Task: estimate the r²SCAN result for U₄Al₇Si₅ [I4/mmm].
Answer: electrons per atom (filled shells, U 6d) 3.4, band centre from the Fermi level (filled shells, U 6d) -3.46 eV, electrons per atom (filled shells, U 5f) 3.0, band centre from the Fermi level (filled shells, U 5f) -0.95 eV, electrons per atom (filled shells, Al 3p) 1.8 and band centre from the Fermi level (filled shells, Al 3p) -3.35 eV

Q: What does r²SCAN give for YSc₂Ni₄Si₄ [Immm]?
A: The states at the Fermi level is 0.38 per eV per atom.

Task: estimate the r²SCAN result for BaZn2Hf2O7 [I4/mmm].
Answer: quadrupole coupling size (Zn) 11.0 MHz, highest NQR line (Zn) 3.31 MHz, field gradient Vzz (Hf) 3.36 ×10²¹ V/m², field gradient's asymmetry (Hf) 0.02, quadrupole coupling size (Hf) 274 MHz and highest NQR line (Hf) 58.7 MHz

Task: estimate the r²SCAN result for Ca₂GaSi [P2₁/m].
Answer: mean Bader charge (Ca) 1.36 e, mean Bader charge (Ga) -1.14 e and mean Bader charge (Si) -1.57 e

Task: estimate the r²SCAN result for PdCu₃Zn₄ [P4/mmm].
Answer: interband ε2 (3 eV) 6.5 and interband ε2 (5 eV) 5.7

Q: What does r²SCAN give for Hf₂Te [C2/m] (remark: metallic, and in good metals electrons carry most of the heat)?
A: The electronic thermal conductivity by Wiedemann Franz at 300 K is 6.3 W/(m K), the bulk over shear modulus is 2.02, the longitudinal sound speed is 3.56 km/s, the transverse sound speed is 1.94 km/s, the mean sound speed is 2.17 km/s, the Debye temperature is 223 K and the minimum lattice thermal conductivity is 0.50 W/(m K).

Task: estimate the r²SCAN result for TaV₂Ir [P4₂/mmc].
Answer: nearest neighbours (V–V) 2.41 Å, nearest neighbours (Ta–Ta) 2.51 Å and nearest neighbours (V–Ir) 2.71 Å

Task: estimate the r²SCAN result for DyErO₂Te [P2₁/m].
Answer: electron density of states mass 1.1 m_e, effective density of conduction states at 300 K 2.8e+19 per cm³, distance to the next conduction band 0.00 eV, hole mass 0.56 m_e, hole density of states mass 2.1 m_e and effective density of valence states at 300 K 7.4e+19 per cm³